DFT results

HSE gives Ti₂Mo₂C₃N (No. 65) a volume of 10.0 Å³ per atom.